DFT results

Ba2TlSbO6 (I4/m, no. 87); HLE17; calculated smallest direct gap 0.779 eV
KMgCuS2 (P2/c, no. 13), at 1.5 GPa; PBEsol+D3(BJ); calculated smallest direct gap 2.255 eV
AsF4 (P1, no. 1); evGW0@r2SCAN; calculated smallest direct gap 9.542 eV
Y4InGaN6 (P2/m), on the lattice of Sc4InGaN6; TPSSh; calculated smallest direct gap 1.600 eV